Simulation summary

NbPt2Al3 in Pmc21, Ga substituting for Pt (11-fold site), 1 in 8 / SCAN / electronic density of states near the Fermi level (within about 0.4 eV) 0.428 states/eV per atom
Pt<sub>3</sub>TeS<sub>3</sub>Se<sub>2</sub> in Cm / PBE+D3(BJ) (remark: doubtful) / electronic density of states near the Fermi level (within about 0.4 eV) 0.232 states/eV per atom